1. TaNb3Se2 (space group P4mm): rVV10 C33 72.32 GPa, C44 21.78 GPa, isotropic Poisson ratio (VRH) 0.267
2. YAlCl6 (space group C2): r2SCAN+D3(BJ) average volume per atom 26.1 Å³ per atom
3. Ca₃S₂Se (space group P3̄m1), (101̄0) plane strained biaxially by -1.2%: r2SCAN frequency of the lowest Γ-point optical mode (negative values denote imaginary frequencies) 114.4 cm^-1, Tr(κ_L)/3 at 300 K 11.66 W m⁻¹ K⁻¹, phonon thermal conductivity perpendicular to the c-axis at 300 K 12.29 W m⁻¹ K⁻¹, lattice thermal conductivity κ_L along c at 300 K 10.43 W m⁻¹ K⁻¹, isotopically pure lattice thermal conductivity κ_pure at 300 K, averaged over x, y and z 12.39 W m⁻¹ K⁻¹
4. Dy₂AsO₂ (space group I4/mmm), same cell size and shape as Sc₂AsO₂: mBEEF total magnetic moment per atom 1.99 μ_B/atom